First-principles data

[r2SCAN+rVV10] stibnite Sb2S3, Be_{Sb}, on the 4c site with 6 S neighbours at a mean 2.84 Å: Bader charge of the Be atom in charge state +1 = 1.68 e, Bader charge of the Be atom in charge state -1 = 1.68 e
[r2SCAN+rVV10] orthorhombic GeSe, Be_{Ge}: Bader charge of the Be atom in charge state 0 = 1.63 e